DFT results

Formula; Space group; Case; Method; Remark; Mean electron effective mass [electron masses]; experiment
Cd3Zn3S2Se4; Pm; +1.6% biaxial strain in the (001) plane; GLLB-SC; -; 0.12; -
KNaSr2Cl6; R3; -1.6% biaxial strain in the (10-10) plane; LDA; -; 0.41; -
Al3 In1 P1 Sb3; Pmm2; -; PBEsol; -; 0.10; -
BiSbTe3; -; sheet; r²SCAN+rVV10; -; 0.11; -
Ca4 Hf3 O10; I4/mmm; -; r2SCAN; -; 0.54; -
C1 F1 N1; P4/nmm; -; r²SCAN+rVV10; -; 0.69; -
Mg3Cd2ZnTe6; P-4m2; -; PBEsol+D3; -; 0.12; -
Kr; Fm-3m; -; rVV10; -; 0.43; Kr (solid, Fm-3m): electron mass = 0.5 m_e (from Wannier series of methyl iodide impurity, impurity absorption spectra)
Hf1 Ni2 Si2 Ti1; R3m; -; SCAN; -; 0.77; -
51R-SiC; R3m; uniaxial strain ε = +2.4% along [0001]; PBEsol; doubtful; 0.50; unstrained SiC (phase not stated): electron mass = 0.6 m_e
Ba2 S4 Si1; Ama2; -; LDA; -; 0.98; -
Mn3MoO6; R-3; -; r²SCAN+rVV10; doubtful: the gap is so narrow that the bands may be inverted; 0.76; -
C4 F6; R-3m; P = 3 GPa; LDA; doubtful; 3.04; -
Al4 As4 In1 Sb1; I-4m2; +2.4% (001) biaxial strain, out-of-plane dimension fixed; PBEsol; -; 0.06; -
Al1 B4 N5; I-4m2; (100) biaxial strain, ε = -1.5%; TASK; -; 0.47; -
Hf2 La2 O7; P2_1; -; r2SCAN; doubtful: two programs disagree under PBEsol; 2.70; -